First-principles data

the Bi4Si3Se12 (1 1 0) surface (space group I-43d, #220) was studied in DFT-r2SCAN, where its surface formation energy equals 0.15 J m-2. Within DFT-r2SCAN, the IrTi3O (0 0 1) surface (space group Cmcm, #63) is found to have a surface formation energy of 2.33 J m-2. Within DFT-r2SCAN, the Zn12Y (1 1 1) surface (space group I4/mmm, #139) is found to have a surface formation energy of 1.18 J m-2. the In2Ta3C2 (0001) surface (space group P-3m1, #164) was studied in DFT-r2SCAN, where its surface formation energy equals 1.03 J m-2. the GaHgF5 (1 1 -2) surface (space group C2/c, #15) was studied in r2SCAN+rVV10, where its surface formation energy equals 0.50 J m-2. Within DFT-r2SCAN, the OsRe3HfY (10-11) surface (space group P6_3mc, #186) is found to have a surface formation energy of 2.73 J m-2. Within DFT-r2SCAN, the Co3VSi6 (1 0 2) surface (space group P-4c2, #116) (non-spin-polarized) is found to have a surface formation energy of 1.09 J m-2. the AlFeCo2 (3 3 1) surface (space group Fm-3m, #225) was studied in DFT-r2SCAN, where its surface formation energy equals 2.79 J m-2. Within DFT-r2SCAN, the WPN (10-14) surface (space group P-6m2, #187) is found to have a surface formation energy of 1.88 J m-2. Within DFT-r2SCAN, the Rh3MgGe2 (2 1 2) surface (space group Pnma, #62) is found to have a surface formation energy of 1.36 J m-2. The (110) surface of Sm5NiBi2 (space group I4/mcm) was studied in DFT-r2SCAN, where its surface formation energy equals 0.82 J m-2. the InMg11Se8S4 (1 0 0) surface (space group P1, #1) was studied in DFT-r2SCAN, where its surface formation energy equals 0.52 J m-2. the Ti10Sc6C15 (1 0 0) surface (space group Im-3m, #229) was studied in DFT-r2SCAN, where its surface formation energy equals 1.58 J m-2. the In2CuPt2Zr3Sb (1 1 2) surface (space group Cm, #8) was studied in DFT-r2SCAN (remark: may be polar), where its surface formation energy equals 1.81 J m-2. the Ga2Hf2N (10-11) surface (space group P6_3/mmc, #194) was studied in DFT-r2SCAN, where its surface formation energy equals 1.46 J m-2. Within r2SCAN+rVV10, the Bi3Sr3Ba4KTe3 (4-3-11) surface (space group R3, #146) is found to have a surface formation energy of 0.59 J m-2.